At the LDA level, TiCo2In (Fm-3m) shows a magnetic moment per atom of 0.2 μ_B/atom.

At the HSE06 level, SrCaPt2Ga (Imm2) shows a lowest ω_opt(Γ) (< 0 if imaginary) of 85.23 cm^-1.

At the LDA level, PbSi3Ge4 (R3m) (remark: doubtful: it includes the strain energy of another functional's geometry) shows an enthalpy of formation of 0.1 eV/atom.

According to r2SCAN+D3(BJ)-ATM, LiLuRuH6 (F-43m) (remark: without LO-TO splitting) has a highest-frequency Γ mode without LO–TO splitting of 1964 cm^-1.

According to PBEsol, Mg2Hg4Se5S (Cm) (remark: doubtful: the gap is so narrow that the bands may be inverted) has a harmonic mean of the directional hole effective masses of 0.115 m_0.

According to BLYP, Cs2KIrO6 (Fm-3m) (remark: doubtful: it includes the strain energy of another functional's geometry) has an enthalpy of formation of -1.1 eV/atom.

According to vdW-DF-C09, ordered HgS0.75Se0.25 (I4/mmm) has a mean atomic volume of 21 Å3/atom.

According to HSE06, AgZrZn2 (P4/mmm) has a mean atomic volume of 17 Å3/atom.